Simulation summary

Formula & Symmetry & Theory & Formation energy [eV/atom] \\
\hline
CdScAlTe$_{4}$ & I-4 & DFT-r2SCAN & -0.77 \\
Ag$_{3}$Cu$_{3}$Sn$_{2}$ & Pmm2 & DFT (LDA) & 0.04 \\